First-principles data

1. Si(100)-(2×1), with one I on each dimer atom, etch step (*Si)2(*SiI)SiI + F2(g) → (*Si)2SiIF + *SiIF (F2 breaking the Si-Si dimer bond), 1.18 nm² cell: rev-vdW-DF2//r²SCAN+rVV10 (remark: not checked against measurements; a ligand bridges two atoms, which the equation doesn't show; includes the strain of a crowded layer) reaction energy (from the separated reactants to the product) -5.79 eV
2. the reaction Al(Me-amd)(CH3)2* → Al(CH3)2* + Me-amd* on Al/Cu-terminated η2-CuAl(001) (axes b < c < a), Me-amd: N,N'-dimethylacetamidinate: rev-vdW-DF2 (remark: this method puts whole depositions too far uphill) reaction energy (each species adsorbed separately) -0.09 eV
3. InGaZnO4 with an amorphous structure, reaction Ga-O + CH3OH → Ga-OCH3 + H-O of one molecule with one Ga-O bond, at one 1.85 Å bond picked as typical, with the attacked Ga bonded to 4 O, and the leaving O to 1 Ga, 1 Zn and 1 In at angles of 112° and 119° to the bond: r²SCAN on r²SCAN+rVV10 geometries (remark: the same calculation in r2SCAN+rVV10 missed its lab check on reaction energies; a learned potential made the glass; other bonds change too; the search is unsure in glasses with a metal; the molecule falls apart with no barrier; the attacked bond doesn't fully break) reaction energy (from the free gas and the empty glass, negative if favourable) 2.43 eV
4. conversion of the ring species cyclo[C(O)CCH2CHCCCH2CH2]* to cyclo[CCCH2CH2CCCH2CH]* with release of O* onto Ir(100): rev-vdW-DF2 (remark: not checked against measurements) reaction energy (each species adsorbed separately) 0.07 eV
5. the reaction Al(CH3)2Cl2* + ZrCl3* → Zr(CH3)Cl3* + Al(CH3)Cl2* on Al-terminated D023-ZrAl3(110): r²SCAN+rVV10//rev-vdW-DF2 (remark: this method puts whole depositions too far uphill) reaction energy (each species adsorbed separately) -1.07 eV
6. bond-breaking step HCOOH* → HCOO* + hydrogen adatom on ruthenium (10-15) with a preadsorbed C2H5 density of 5.9 nm⁻², 1.35 nm² of surface per periodic cell: RPBE//rev-vdW-DF2 (remark: not checked against measurements; the layer rearranges into a higher form than its reference, and a lower one may exist; the layer rearranges into a lower form than its reference; the layer has a lower arrangement that the search missed; the search may have missed a lower arrangement of the layer) reaction energy (each species adsorbed separately) -0.82 eV
7. otherwise H-terminated Ge(001)-(2×1), reaction B(C2H5)2* → BH(C2H5)* + C2H4(g) (β-hydride elimination; the group's β H atom goes to the B atom that bore the alkyl) at the two atoms of one dimer (Ge-B(C2H5)2 and Ge-H), cell cross-section 2.56 nm² parallel to the surface: HSE06-D3(BJ)//r²SCAN+rVV10 (remark: not checked against measurements) reaction energy (to the separated products) 1.78 eV
8. *CH2C(CH)O → *CHC(CH)O + *H on the Al/Ru-terminated RuAl(110) facet: RPBE//rev-vdW-DF2 (remark: not checked against measurements) reaction energy (each species adsorbed separately) 0.29 eV
9. SiOₓ (amorphous, x = 1.75, cell formula Si40O70), reaction Si-Si + HCl → Si-Cl + H-Si of one molecule with one Si-Si bond, for a typical Si–Si bond of 2.29 Å, with 3 O and 1 Si neighbors on the attacked atom and 3 O and 1 Si on the leaving atom, whose other bonds make angles of 108°, 109° and 111° with this bond: rev-vdW-DF2 on r²SCAN+rVV10 geometries (remark: the same calculation in r2SCAN+rVV10 missed its lab check on reaction energies; the glass is a bond-switching model) reaction energy (from the free gas and the empty glass, negative if favourable) 0.66 eV
10. the reaction SiH2I2* → SiH2I* + I* on Si-terminated NbSi2(10-12) precovered with 3.9 N(CH3)2 per nm², 1.53 nm² cell: RPBE//rev-vdW-DF2 (remark: not checked against measurements; an adsorbed state may be short-lived; it may split as it lands; the layer rearranges into a higher form than its reference, and a lower one may exist) reaction energy (each species adsorbed separately) 0.24 eV
11. amorphous ZrSiO4, reaction Si-O + H2 → Si-H + H-O of one molecule with one Si-O bond, mean over 3 typical bonds: rev-vdW-DF2 on r²SCAN+rVV10 geometries (remark: the same calculation in r2SCAN+rVV10 missed its lab check on reaction energies; a learned potential made the glass; the search is unsure in glasses with a metal; at some sites the attacked bond doesn't fully break) reaction energy (from the free gas and the empty glass, negative if favourable) 1.83 eV
12. GeSe with an amorphous structure, reaction Ge-Se + H2 → Ge-H + H-Se of one molecule with one Ge-Se bond, lowest among the bonds of this kind examined: rev-vdW-DF2 on r²SCAN+rVV10 geometries (remark: the same calculation in r2SCAN+rVV10 missed its lab check on reaction energies; a learned potential made the glass) reaction energy (from the free gas and the empty glass, negative if favourable) 0.22 eV
13. (0001) surface of fluorinated α-Al2O3, 15.3 F atoms/nm², ligand transfer F* + Al(CH3)3 → CH3* + AlF(CH3)2, which hands CH3 to a top Al atom (originally bonded to 3 O and 3 F; already with 1 CH3 in place of as many F), simulation cell with a 1.37 nm² cross-section parallel to the surface: r²SCAN+rVV10 (remark: not checked against measurements; a surface atom is also pulled from its site; other bonds change too; the product has a lower form) reaction energy (from the separated reactants to the separated products) 2.84 eV, desorption energy of the gaseous product 2.55 eV
14. unpassivated Ta(110) surface, reaction AlHMe2 → AlMe2* + H* (dissociative adsorption), cell cross-section 1.23 nm² parallel to the surface: RPBE//r²SCAN+rVV10 (remark: not checked against measurements) reaction energy (from the separated reactants to the product) -2.20 eV
15. the reaction Si3H8* → SiH3SiH2* + SiH3* on Si-terminated MnP-type RhSi(011) (axes b < a < c) precovered with 4.4 CH2CHCH2 per nm², 1.58 nm² cell: optB88-vdW//rev-vdW-DF2 (remark: not checked against measurements; the layer rearranges into a higher form than its reference, and a lower one may exist) reaction energy (each species adsorbed separately) -0.84 eV
16. OH-covered bixbyite In2O3(111), bridging OH site density 3.4 per nm², reaction OH* + HCOOH → O2CH* + H2O (surface group's replacement), cell cross-section 1.78 nm² parallel to the surface: HSE06-D3(BJ)//r²SCAN+rVV10 (remark: not checked against measurements) reaction energy (from the separated reactants to the separated products, at the best site found) -1.03 eV
17. the reaction Ni(CH3CH(CH3)NC(CH3)NC(CH3)CH3)* → Ni* + CH3CH(CH3)NC(CH3)NC(CH3)CH3* on Al-terminated Ni2Al3(10-11): rev-vdW-DF2 (remark: this method puts whole depositions too far uphill) reaction energy (each species adsorbed separately) -0.12 eV
18. reaction Si(CH3)3(N(C(CH3)(NCH3))(CH3))* → Si(CH3)2(N(C(CH3)(NCH3))(CH3))* + CH3* on Ni(111): RPBE//rev-vdW-DF2 (remark: not checked against measurements) reaction energy (each species adsorbed separately) -0.79 eV
19. BPSG with an atomic ratio B:P:Si = 3:2:14 (modeled as Si28B6P4O75), reaction P-O + CH3OH → P-OCH3 + H-O of one molecule with one P-O bond, mean from a sample of 3 typical bonds: rev-vdW-DF2 on r²SCAN+rVV10 geometries (remark: the same calculation in r2SCAN+rVV10 missed its lab check on reaction energies; the glass is a bond-switching model) reaction energy (from the free gas and the empty glass, negative if favourable) 0.11 eV
20. bond-breaking step CH3OH* → CH2OH* + hydrogen adatom on molybdenum (110) with a preadsorbed (CH3)3CN density of 2.9 nm⁻², 1.75 nm² of surface per periodic cell: optB88-vdW//rev-vdW-DF2 (remark: not checked against measurements) reaction energy (each species adsorbed separately) -0.59 eV
21. the reaction SiFI2* → SiFI* + I* on Si/Ti-terminated Ti5Si3(0001): RPBE//rev-vdW-DF2 (remark: not checked against measurements; the program warned about an electronic state) reaction energy (each species adsorbed separately) -1.26 eV
22. CH3CHC* → CH2CHC* + H* on θ-CuAl2(101) (Al/Cu-terminated): RPBE//rev-vdW-DF2 (remark: not checked against measurements) reaction energy (each species adsorbed separately) 0.45 eV
23. dissociation of adsorbed SiI into adsorbed I and Si on Si-terminated HfSi(210), lattice axes ordered b < c < a: optB88-vdW//rev-vdW-DF2 (remark: not checked against measurements) reaction energy (each species adsorbed separately) -0.33 eV
24. the reaction SiH2Cl2* → SiHCl2* + H* on Ni-terminated δ-Ni2Si(100) (axes b < a < c) precovered with 2.9 PF3 per nm², 1.05 nm² cell: rev-vdW-DF2 (remark: not checked against measurements; the layer rearranges into a higher form than its reference, and a lower one may exist; it may split as it lands) reaction energy (each species adsorbed separately) -0.41 eV
25. CHCHCCHCHCO* dissociation into CHCHCCHCH* and CO* on Rh(100): optB88-vdW//rev-vdW-DF2 (remark: not checked against measurements) reaction energy (each species adsorbed separately) -0.61 eV
26. step CH3CH* → CH3* + CH* on the (131) surface of C54-TiSi2 (a < b < c) with Si/Ti termination: rev-vdW-DF2 (remark: not checked against measurements) reaction energy (each species adsorbed separately) 0.15 eV
27. cleavage of hydrogen from surface-bound CH3O, with HCHO and H both staying adsorbed, on NiAl(100) terminated by aluminum: rev-vdW-DF2 (remark: not checked against measurements) reaction energy (each species adsorbed separately) -0.07 eV
28. splitting of CH3C* into CH3* + C* on Mo/Si mixed-terminated MoSi2(110) (tetragonal phase): optB88-vdW//rev-vdW-DF2 (remark: not checked against measurements) reaction energy (each species adsorbed separately) 0.86 eV
29. reaction Al(CH3)3* → Al(CH3)2* + CH3* on Al-terminated γ-TiAl(110) precovered with 8.8 Cl per nm², 1.37 nm² of surface per periodic cell: optB88-vdW//rev-vdW-DF2 (remark: this method puts whole depositions too far uphill; the surface itself rearranges; the layer rearranges into a lower form than its reference; an adsorbed state may be short-lived; the layer has a lower arrangement that the search missed; the search may have missed a lower arrangement of the layer; may include a further rebuilding of the surface; the layer is metastable) reaction energy (each species adsorbed separately) -0.60 eV
30. the reaction HCl* → Cl* + H* on Al-terminated Al3Ti(110) precovered with 11.4 Cl per nm², 1.4 nm² cell: r²SCAN+rVV10//rev-vdW-DF2 (remark: not checked against measurements; the surface itself rearranges; the layer rearranges into a lower form than its reference; an adsorbed state may be short-lived; the layer has a lower arrangement that the search missed; may include a further rebuilding of the surface) reaction energy (each species adsorbed separately) -0.85 eV
31. bare TiN(100), etch step *NH2 + *NH → *N + NH3(g) (NH3 forming from NH2 and a neighbouring NH; once the site has reacted with 3 HF), 1.16 nm² cell: RPBE//r²SCAN+rVV10 (remark: not checked against measurements; its electronic state is in doubt; the initial surface may have a lower form; the reference surface relaxed to a lower form) reaction energy (to the adsorbed products, before desorption) -0.92 eV
32. α-cristobalite SiO2(101) with a single-silanol surface concentration of 4.9 × 10¹⁴ cm⁻², reaction B-O-H* + AlMe3 → B-O-AlMe2* + CH4 (next cycle's ligand exchange; following O-H* + BCl3 → O-BCl2* + HCl and then O-BCl2* + H2O → O-BCl(OH)* + HCl and then O-BCl(OH)* + H2O → O-B(OH)2* + HCl; the grafted B is bonded to one O of the surface), calculated in a cell of 1.63 square nanometers: rev-vdW-DF2//r²SCAN+rVV10 (remark: not checked against measurements; other bonds change too) reaction energy (from the separated reactants to the separated products) -2.52 eV, reaction energy (from the separated reactants to the adsorbed products, before desorption) -2.68 eV, desorption energy of the gaseous product 0.16 eV